When Ga2In2S3Se (Cm) is calculated with EV93, the calculated band gap is 1.6 eV.

When CsTlTe (P3m1) is calculated with RS-DDH, the calculated widest gap near the Fermi level is 2.573 eV and the calculated gap between filled and empty levels is 2.573 eV.

When a Ni-for-Li substitution in layered LiNbO2 (1 of 8 replaced) is calculated with DFT (r2SCAN), the substitution energy is 4.8 eV.

When AgAl4Ni7Ti4 (P-43m) is calculated with hybrid DFT (HSE06), the energy of formation is -0.5 eV per atom.

When As substituting for Ge in Ni5Al2Ge (C2/m) (1 in 4) is calculated with DFT (LDA), the density of states within about 0.4 eV of the Fermi level is 0.580 states/eV per atom.

We ran r2SCAN+D3(BJ) on a sheet of InSb5Se4Te5 (Cm) (1 ML) (remark: doubtful) and found that its mean electron mass is 0.33 electron masses.

We ran DFT (PBEsol) on a (110)-oriented AgBaSe3Y surface (Cmcm) (film thickness 4.0 Å) and found that its ionization potential is 4.7 eV.

We ran rVV10 on a sheet of S2Sb4SeTe3 (Cm) (1 ML) and found that its mean distance to the nearest neighbour is 2.828 Å, its height between the outermost atoms is 7.300 Å, its lattice constant a is 4.250 Å and its lattice constant b is 7.214 Å.

We ran hybrid DFT (HSE06) on a (010)-oriented RuTi2 surface (Cmcm) (film thickness 13.2 Å) and found that its calculated band gap is 0.0 eV.

We ran r2SCAN+SOC on a neutral As monovacancy in As3Sc8SiTe4 (R-3m) (32-atom supercell, referenced to the pure elements) (remark: doubtful: it includes the strain energy of another functional's geometry) and found that its defect formation energy is 4.3 eV.

We ran hybrid DFT (HSE06) on a La-for-Ca substitution in CaRuZn (C2/m) (1 of 12 replaced) and found that its substitution energy is -0.3 eV.

We ran PET-OMAD-S (machine-learned potential) on AsIrTe (P21/c) and found that its lowest optical phonon at the zone centre (negative if imaginary) is 80.80 cm⁻¹.